Simulation summary

| Compound | System | Functional | Remark | Result |
|---|---|---|---|---|
| F-43m AlSb containing 2.7×10²⁰ cm⁻³ of C_Al defects (1.56% of Al sites) | regular array of uncharged dopant atoms, r2SCAN+rVV10-optimized cell of the undoped host, spin-orbit effects omitted | LAK on r²SCAN geometries | not checked against measurements | magnetic moment per dopant 0.90 μB; magnetic moment on C 0.09 μB; magnetic moment on C's neighbors 0.30 μB |
| P4̅m2 InAlP2 with O at 3.4×10²⁰ cm⁻³ on 1.56% of P sites | neutral dopants arranged periodically in an ordered alloy, fixed undoped r2SCAN cell, without spin-orbit interaction | LAK on r²SCAN geometries | not checked against measurements | magnetic moment per dopant 1 μB; magnetic moment on O 0.09 μB; magnetic moment on O's neighbors 0.27 μB |
| GaN (P63mc) with Ti on 6.25% of the Ga sites (2.7×10²¹ cm⁻³) | periodic array of neutral dopants, at the undoped r2SCAN lattice, site symmetry m, no spin-orbit coupling | TASK on r²SCAN geometries | not checked against measurements; another form is close in energy, and other methods may prefer it; dopant states pin the Fermi level, so the carrier count is an estimate | magnetic moment per dopant 0.95 μB; magnetic moment on Ti 0.81 μB; magnetic moment on Ti's neighbors -0.08 μB |
| Ti-doped α-Ga2O3 (R-3c) with 3.12% of the Ga sites substituted (1.3×10²¹ cm⁻³) | periodic charge-neutral dopants, lattice of the undoped crystal from r2SCAN, site point group 1, no spin-orbit coupling | DFT-r2SCAN | not checked against measurements; another form is close in energy, and other methods may prefer it; dopant states pin the Fermi level, so the carrier count is an estimate | magnetic moment per dopant 0.93 μB; magnetic moment on Ti 0.81 μB; magnetic moment on Ti's neighbors -0.01 μB |